Calculated properties

Formula, Case, Method, Remark, Result
Ge, "interstitial C atom, at the measured lattice, charge +1, spin 1/2, about C2v symmetry, nucleus: Ge with 4 Ge at 2.43 to 2.45 Å, 3.44 Å from the atom with the most spin, mean of 4 alike", HSE06, the isotropic part lacks core polarization, ⁷³Ge A-tensor principal component with the smallest absolute value -10.1 MHz; ⁷³Ge A-tensor principal component (second largest in magnitude) -10.4 MHz; ⁷³Ge A-tensor eigenvalue of largest magnitude -15.3 MHz
Si(100)-2×1 slab with the dangling bond of every dimer atom saturated by one H, "reaction Si-H* + InCp → Si-In* + CpH (ligand exchange on a hydrogen-ended surface), periodic cell with a 1.18 nm² cross section", HSE06-D3(BJ)//r2SCAN+rVV10, "its k-points omit Γ, so the gap may be too wide", "calculated energy gap of the unreacted thin slab including surface states 2.12 eV; E_HOMO (slab, vs. vacuum, before reaction) -5.50 eV; E_LUMO − E_vac of the slab before reaction -3.38 eV; calculated electronic gap of the thin slab model with its surface states in the TS structure 1.56 eV; calculated HOMO–LUMO gap of the thin slab after reaction (including surface states, any gaseous by-product removed) 1.84 eV; slab HOMO energy vs. vacuum after reaction (any gas-phase product removed) -4.94 eV"